- IrNa4O4 (001) surface (I4/m), 4.8 Å film: SevenNet-0 (machine-learned potential) surface energy 0.39 J m⁻²
- TiZr2N3 (110) surface (I4/mmm), 6.8 Å film: PBE surface energy 1.26 J m⁻²
- Zn4SSe2Te (11-20) surface (P3m1), 10.2 Å film: PBEsol (remark: doubtful: it includes the strain energy of another functional's geometry) surface energy 0.35 J m⁻²
- rock-salt magnesium selenide (001) surface, 8.2 Å film: PET-OMAD-S (machine-learned potential) surface energy 0.40 J m⁻²
- CuIrRb3CsC4 (11-20) surface (P3m1), 10.9 Å film: PET-OMat-S (machine-learned potential) surface energy 0.21 J m⁻²
- WC-type niobium(III) nitride (11-20) surface (P-6m2), 11.7 Å film: LDA surface energy 3.39 J m⁻²
- InAg2 (11-20) surface (R3m), 7.6 Å film: PBE surface energy 0.51 J m⁻²
- Pb7S6Se (100) surface (C2/m), 8.6 Å film: r2SCAN surface energy 0.42 J m⁻²
- CoPdOSe (11-20) surface (R3m), 7.9 Å film: PBE surface energy 0.39 J m⁻²
- Sb2STe2 (010) surface (C2/m), 8.3 Å film: revPBE+D3(BJ) (remark: doubtful: it includes the strain energy of another functional's geometry) surface energy 0.56 J m⁻²
- tetragonal GeS2 (I-42d), (110) surface, 7.9 Å film: rev-vdW-DF2 (remark: doubtful: it includes the strain energy of another functional's geometry) surface energy 0.70 J m⁻²
- tellurium (100) surface (Cmmm), 11.3 Å film: optB88-vdW surface energy 0.41 J m⁻²